When the (001) surface of Sc4In2O (I4/mmm) (22.6 Å film) is calculated with r2SCAN, the surface energy is 0.78 J/m^2. We ran r2SCAN on ordered MgSe0.5Te0.5 (11-20) (P3m1, #156) (13.2 Å thick layer) and found that its surface energy is 0.37 J/m^2. When Ag4Se5Sn (001) (I4/m, #87) (10.9 Å thick layer) is calculated with PBEsol, the surface energy is 0.32 J/m^2. When GaMnNi2 (100) (I4/mmm, #139) (5.6 Å thick layer) is calculated with LDA (remark: doubtful: it includes the strain energy of another functional's geometry), the surface energy is 2.31 J/m^2. We ran HSE06 on Cl5Cs2Tl (100) (I4mm, #107) (7.7 Å thick layer) and found that its surface energy is 0.08 J/m^2. When F3InV (110) (C2/m, #12) (11.1 Å thick layer) is calculated with r2SCAN, the surface energy is 0.37 J/m^2. We ran HISS on CuK2NbSe4 (010) (Fddd, #70) (16.7 Å thick layer) (remark: doubtful: it includes the strain energy of another functional's geometry) and found that its surface energy is 0.21 J/m^2. When Au2Tm (001) (I4/mmm, #139) (9.0 Å thick layer) is calculated with SevenNet-l3i5 (machine-learned potential), the surface energy is 0.87 J/m^2. When BaCl4Zn (001) (Pbcn, #60) (10.2 Å thick layer) is calculated with r2SCAN, the surface energy is 0.22 J/m^2. When tetragonal BH4K (001) (16.3 Å thick layer) is calculated with PBEsol+D3(BJ) (remark: doubtful: it includes the strain energy of another functional's geometry), the surface energy is 0.28 J/m^2. We ran r2SCAN on AuNi2Zn (100) (Pmmn, #59) (8.5 Å thick layer) (remark: doubtful: the cells may differ in a second way, such as a distortion that only some of them made, so their differences needn't come from the stated change) and found that its surface energy is 1.47 J/m^2. When the (100) surface of YCoGe2 (Cmcm) (6.1 Å film) is calculated with PBEsol, the surface energy is 1.54 J/m^2. We ran SevenNet-0+D3(BJ) (machine-learned potential) on ordered CdS0.5Te0.5 (010) (Pmc21, #26) (22.5 Å thick layer) and found that its surface energy is 0.36 J/m^2. We ran r2SCAN on CrRh2Te4 (001) (C2/m, #12) (5.9 Å thick layer) (remark: doubtful: it includes the strain energy of another functional's geometry) and found that its surface energy is 1.07 J/m^2. When Cl5CsPb2 (100) (Immm, #71) (10.8 Å thick layer) is calculated with r2SCAN+rVV10, the surface energy is 0.33 J/m^2. When the (001) surface of TaNi4P2 (P42/mnm) (3.5 Å film) is calculated with HSE06 (remark: doubtful: it includes the strain energy of another functional's geometry), the surface energy is 2.04 J/m^2. When Cr4Mo (100) (I4/m, #87) (16.1 Å thick layer) is calculated with PET-OMat-S (machine-learned potential), the surface energy is 3.12 J/m^2. We ran PBEsol on the (10-10) surface of MgAu2AgAl2 (P-3m1) (3.9 Å film) and found that its surface energy is 1.27 J/m^2. We ran MACE-MPA-0 (machine-learned potential) on Cu2NiSr (11-20) (R-3m, #166) (4.1 Å thick layer) and found that its surface energy is 0.96 J/m^2. We ran PBEsol on the (11-20) surface of FrCrSe2 (R-3m) (7.7 Å film) and found that its surface energy is 0.36 J/m^2. We ran r2SCAN on AuClRb2 (10-10) (R-3m, #166) (5.4 Å thick layer) and found that its surface energy is 0.21 J/m^2. We ran MACE-MPA-0 (machine-learned potential) on Fe3Mn2Ni3Pt2 (110) (P4mm, #99) (3.7 Å thick layer) (remark: not the ground state) and found that its surface energy is 1.81 J/m^2. We ran HISS on BrF3RbSb (010) (P-1, #2) (13.6 Å thick layer) (remark: doubtful: it includes the strain energy of another functional's geometry) and found that its surface energy is 0.11 J/m^2. We ran r2SCAN on Co2SnZr2 (101) (P4/mbm, #127) (11.9 Å thick layer) and found that its surface energy is 1.83 J/m^2. We ran PET-MAD-S 1.6 (machine-learned potential) on Ba2Cu2S5Th (010) (C2/m, #12) (4.1 Å thick layer) and found that its surface energy is 0.65 J/m^2. We ran PBEsol on B3GaN3P (11-20) (P3m1, #156) (7.2 Å thick layer) and found that its surface energy is 0.10 J/m^2. When the (100) surface of Hf2AlSi2 (Immm) (7.7 Å film) is calculated with LDA (remark: doubtful: it includes the strain energy of another functional's geometry), the surface energy is 2.06 J/m^2. When AuCs2O4Pd (010) (Amm2, #38) (13.0 Å thick layer) is calculated with SevenNet-l3i5 (machine-learned potential), the surface energy is 0.16 J/m^2. When N2Si (110) (Pa-3, #205) (9.4 Å thick layer) is calculated with rSCAN (remark: doubtful: it includes the strain energy of another functional's geometry), the surface energy is 4.75 J/m^2. When C14 Laves phase Cd2Yb (10-10) (15.4 Å thick layer) is calculated with optPBE-vdW (remark: doubtful: it includes the strain energy of another functional's geometry), the surface energy is 0.72 J/m^2. We ran r2SCAN+rVV10 on the (001) surface of SrNi4P2 (P42/mnm) (3.5 Å film) and found that its surface energy is 1.39 J/m^2. When Mo2RhTi2 (110) (I4/mmm, #139) (6.6 Å thick layer) is calculated with BEEF-vdW (remark: doubtful: it includes the strain energy of another functional's geometry), the surface energy is 2.51 J/m^2.